Computed values

## amorphous InGaZnO4, In atom (neighbours O at 2.08, 2.14, 2.21 and 2.30 Å; H at 1.73 Å; nearest metal Zn at 3.23 Å; 1.73 Å from the defect) at interstitial H (charge -1; as H on metal; nearest metals In at 1.7 Å, Ga at 1.9 Å, Ga at 2.9 Å, In at 3.4 Å and In at 3.5 Å)
r2SCAN results
remark: such values missed their lab check, which had only other elements; a learned potential made the glass; usually not the lowest form at this charge
¹¹⁵In quadrupolar coupling constant C_Q: -420 MHz
EFG asymmetry parameter η: 0.23